Task: estimate the PET-OMAD-S (machine-learned potential) result for TaS4 (space group P4/mcc, No. 124).
Answer: Hill shear modulus 53.14 GPa, isotropic Young's modulus in the Voigt–Reuss–Hill (VRH) scheme 124.8 GPa, C11 164.7 GPa, C12 20.61 GPa, C13 20.66 GPa and C33 125.0 GPa

Q: What does PBEsol give for MnGa2 (space group P4/mmm, No. 123)?
A: The minimum optical phonon frequency ω_min at the Γ point (imaginary modes negative) is 131.2 cm-1.

Task: estimate the PBEsol result for Cd3Sc3As3Se2S (space group Cm, No. 8) (remark: doubtful: it relaxed to a cell whose proportions differ from the given one's by over 8%).
Answer: formation energy per atom -0.7 eV/atom

Task: estimate the r2SCAN result for InGaAlN3 (space group P6_3mc, No. 186).
Answer: V/N 12 Å³ per atom

Q: What does PET-MAD-S 1.6+D3(BJ) (machine-learned potential) give for Ca3Cd2Cu2As4 (space group P-3m1) (-1.5% biaxial strain in the (11-20) plane)?
A: The minimum optical phonon frequency ω_min at the Γ point (imaginary modes negative) is 50.59 cm-1.

Q: What does HSEsol give for CaMgAl (space group P-62m, No. 189) (remark: doubtful)?
A: The DOS near E_F (about ±0.2 eV) is 0.447 states/eV per atom.

Q: What does GFN1-xTB (tight binding) give for Ga4NP2As (space group Cm) (+2.4% biaxial strain in the (001) plane, other dimensions held)?
A: The strain energy is 11.20 meV atom⁻¹ and the mean in-plane stress σ_∥ (positive = tensile) is 3.488 GPa.

Q: What does r2SCAN give for Sn3Ge3N8 (space group R-3m, No. 166) (remark: doubtful)?
A: The hole effective mass m_h* harmonically averaged over directions is 1.098 m0.